Formula & Space group & System & Method & Remark & Result \\
\hline
alpha-quartz SiO2 & P3221 & Nb on Si's site, charge 0, spin 1/2, about C2 symmetry, nucleus: Nb with 4 O at 1.89 to 1.90 Å, part of the defect and with the most spin & r2SCAN on HSE06 geometries & not checked against measurements & eQV_zz/h of the ⁹³Nb nucleus -41.8 MHz \\
ZnInGaO4 & R3m & Ca on Ga's site, ordered model, charge -1, no free-carrier scattering, 1e20 defects/cm³, 300 K, relaxation-time approximation & r2SCAN + T-matrix and Boltzmann transport & this method missed its lab check on dopants that give free carriers; the defect's scattering is probably a little low; the real, disordered material conducts heat much less well & vibrational frequency below which modes carry 50% of the phonon heat flux 1.6 THz; phonon mean free path ℓ at which the normalised accumulated κ is 50% 230 nm \\